Calculated properties

crystal & symmetry & case & functional & remark & result \\
\hline
monoclinic HfO2 & P21/c & P on O's site, on the O site with 3 Hf neighbours at a mean 2.08 Å, net spin 1 μB at charge +2 and 0 μB at charge +1, in a metastable form at charge +1 & r2SCAN meta-GGA & it has rearranged away from the named sites; one charge is never the lowest (negative U); the host also self-traps holes; such barriers missed their lab check, and real ones can be far lower & classical hole-capture energy barrier from the crossing of the configuration-coordinate curves, initial charge +1 0.32 eV; Marcus activation energy for hole capture by the defect in charge state +1 0.28 eV \\
GaN (gallium mononitride) & - & iridium interstitial, net spin 1 μB at charge 0 and 0 μB at charge -1 & DD-r²SCAN & such barriers missed their lab check, and real ones can be far lower & classical electron-capture energy barrier from the crossing of the configuration-coordinate curves, initial charge 0 0.02 eV; E$_b$ (Marcus), electron capture, q = 0 0.02 eV; Marcus activation energy for hole capture by the defect in charge state -1 1.92 eV \\